Calculated properties

At the r2SCAN level, GdTa7O19 [P-6c2, hexagonal] shows an atomic volume of 12.4 Å^3/atom.

According to r2SCAN, calcium metaborate [C2/c, monoclinic] has a calculated density of 2.72 g/cm³, an energy above the lowest-energy combination of other phases of 23 meV per atom and a crystal binding energy relative to isolated atoms of 6.60 eV/atom. Measurements on CaB2O4 (calciborite, Pccn) find a density of 2.878 g/cm³.

According to derived from Boltzmann transport at a constant relaxation time (r2SCAN's bands fitted to HSE06's, with spin-orbit coupling), and from Boltzmann transport with scattering in proportion to the density of states (r2SCAN's bands fitted to HSE06's, with spin-orbit coupling), HfTeSe [P2/m, monoclinic] (temperature: 300, bands: hse06) has a thermopower of the undoped material at 300 K on which the two transport models agree of 71 uV/K.

According to phonons at Γ and the response to a field (r2SCAN+U), TlCuO [I-4m2, tetragonal] (temperature: 900, bands: hse06, carriers: electrons, doping: 19) has an ε_s (AMSET input) of 13.5 and an effective polar optical phonon energy ħω_po of 22 meV.

According to r2SCAN, rocksalt cesium hydride has a bulk modulus K of 10 GPa. When it is measured, the bulk modulus is 8 GPa (NaCl structure).

At the r2SCAN level, Ag2CdSiTe4 [Pmn21] shows a calculated density of 5.70 g/cm³, an energy above the lowest-energy combination of other phases of -4 meV per atom and a crystal binding energy relative to isolated atoms of 2.80 eV/atom.

At the r2SCAN level, Pb2In2S5 [C2/m, monoclinic] shows a net spin moment of 0.00 μB per atom.

At the G0W0@r2SCAN (with r2SCAN's spin-orbit coupling added) level, ZnIn2SnP4 [I-4] shows a calculated smallest direct gap from G0W0 with spin-orbit coupling of 1.50 eV and a calculated direct QP gap minus fundamental QP gap (G_0W_0, SOC included) of 0.00 eV.

According to r2SCAN, Na4YSb3Se8 [R-3m, rhombohedral] has a formation energy from the elements of -1.04 eV/atom.

According to r2SCAN, MgZn4InAlO8 [Pm, monoclinic] has a calculated electronic band gap of 1.71 eV.

According to PBEsol+U, on the structure from r2SCAN+U, of the electrons alone, at long wavelengths, PrRuO4 [P21/c] has a real part of the refractive index of 3.065 and a birefringence Δn of 0.408.

At the r2SCAN's bands fitted to HSE06's (with spin-orbit coupling) level, Ag2InAlTe4 [I-4] (temperature: 600, bands: hse06, carriers: holes, doping: 19) shows a band-gap energy of the bands employed, from HSE06 with spin-orbit coupling (SOC) of 1.28 eV.